DFT results

rev-vdW-DF2 predicts that SiH2N(C(CH3)(NCH3))(CH3)(ads) on Ru(0001) (remark: some starts fell apart, so it may be short-lived) has a smallest bond length between N of the adsorbate and Ru of the surface of 2.15 Å, a smallest bond length between C of the adsorbate and Ru of the surface of 2.16 Å, a smallest bond length between Si of the adsorbate and Ru of the surface of 2.34 Å, a smallest bond length between H of the adsorbate and Ru of the surface of 1.70 Å, a max. C-N bond length (adsorbate) of 1.48 Å and a d(C–C) in the adsorbate of 1.52 Å.